Computed values

Compound & Space group & System & Theory & Remark & Result \\
\hline
RuO2 & P42/mnm & F substituting for O, 1 in 16 & RPBE & doubtful: the average over energy may be far from the value at the Fermi level itself, and can even change the other way & density of states within about 0.4 eV of the Fermi level 0.631 states/eV per atom \\
Hg & P6/mmm & neutral Hg vacancy (14-fold site), 27-atom cell & GGA-PBE & - & density of states within about 0.4 eV of the Fermi level 0.177 states/eV per atom \\
ordered TiSi$_{0.5}$Ge$_{0.5}$ & No. 47 & neutral vacant Ge site (VGe), 32 atoms per supercell & GGA-PBEsol & - & density of states within about 0.4 eV of the Fermi level 0.716 states/eV per atom \\
TaNb3AsP3 & Pmm2 & S substituting for P (next to 6 Nb), 16.7% S & r²SCAN & doubtful: the average over energy may be far from the value at the Fermi level itself, and can even change the other way & density of states within about 0.4 eV of the Fermi level 0.270 states/eV per atom \\
WNbS$_2$Se$_2$ & No. 156 & - & DFT-LDA & - & density of states within about 0.4 eV of the Fermi level 0.387 states/eV per atom \\
Nb$_3$B$_2$ & No. 127 & P replacing B (PB), 1/12 substitution & DFT-LDA & - & density of states within about 0.4 eV of the Fermi level 0.297 states/eV per atom \\
MnVO$_4$ & No. 31 & - & GGA-PBE & - & density of states within about 0.4 eV of the Fermi level 0.334 states/eV per atom; spin polarisation near the Fermi level 75.37 %; largest spin moment on one atom 2.471 μB \\
V$_4$Co$_2$Ni$_2$Si$_3$Ge & No. 42 & - & BLYP & doubtful & density of states within about 0.4 eV of the Fermi level 0.694 states/eV per atom; spin polarisation near the Fermi level 58.42 % \\
ZrCuSiAs & No. 129 & neutral vacant As site (VAs), 32 atoms per supercell & DFT-LDA & - & density of states within about 0.4 eV of the Fermi level 0.234 states/eV per atom \\
Ti$_3$PdSi$_4$ & No. 6 & Bi replacing Si (BiSi) (site 4 of 4), doped with 12.5% bismuth & GGA-PBEsol & - & density of states within about 0.4 eV of the Fermi level 0.524 states/eV per atom \\
BaPb3 & R-3m & - & r²SCAN & - & density of states within about 0.4 eV of the Fermi level 0.468 states/eV per atom \\
NbSnPtSe$_5$S & - & 2D form & DFT-LDA & doubtful & density of states within about 0.4 eV of the Fermi level 0.412 states/eV per atom \\
Pt₁₀HgPbSi₂ & Pmmm & neutral Pb-on-Pt antisite defect (Pb_Pt) (site 3 of 4), 28-atom host supercell & GGA-PBEsol & - & density of states within about 0.4 eV of the Fermi level 0.294 states/eV per atom \\
CsCl-type CaTl & Pm-3m & Hf substituting for Ca, 6.25% Hf & GGA-PBE & - & density of states within about 0.4 eV of the Fermi level 0.547 states/eV per atom \\
SnSi$_7$C$_6$Ge$_2$ & No. 6 & - & GGA-PBEsol & - & density of states within about 0.4 eV of the Fermi level 0.115 states/eV per atom \\
PtSSe & No. 156 & Cl replacing Se (ClSe) (site 3 of 4), 1/12 substitution & GGA-PBEsol & doubtful: the average over energy may be far from the value at the Fermi level itself, and can even change the other way & density of states within about 0.4 eV of the Fermi level 0.234 states/eV per atom \\
ZrCl$_3$ & No. 193 & - & vdW-DF & doubtful & density of states within about 0.4 eV of the Fermi level 0.257 states/eV per atom \\
Nb$_4$C$_3$Si MAX phase & - & Sb replacing Si (SbSi), doped with 25% antimony & GGA-PBEsol & - & density of states within about 0.4 eV of the Fermi level 0.438 states/eV per atom \\
Ta2AsP & Imm2 & Hf substituting for Ta (next to 2 As and 4 P), 5.56% Hf & r²SCAN & - & density of states within about 0.4 eV of the Fermi level 0.191 states/eV per atom \\
B20 PtAl & No. 198 & Ga replacing Al (GaAl), 1/16 substitution & GGA-PBE & doubtful & density of states within about 0.4 eV of the Fermi level 0.181 states/eV per atom \\
1T-PtSe$_2$ & No. 164 & - & PBE+D3(BJ) & - & density of states within about 0.4 eV of the Fermi level 0.247 states/eV per atom \\
Pt$_5$TlSi & No. 123 & Pb replacing Tl (PbTl), (001) biaxial strain ε$_∥$ = +2.25% (ordered-cell indexing), 1 of 4 sublattice sites & revTPSS & doubtful & density of states within about 0.4 eV of the Fermi level 0.394 states/eV per atom \\
MoAl$_{12}$ & No. 204 & neutral H interstitial defect (H$_{i}$), 26 atoms per supercell & GGA-PBE & - & density of states within about 0.4 eV of the Fermi level 0.303 states/eV per atom \\
Pt$_5$AgCu$_3$Al$_3$ & No. 10 & - & GGA-PBEsol & - & density of states within about 0.4 eV of the Fermi level 0.220 states/eV per atom \\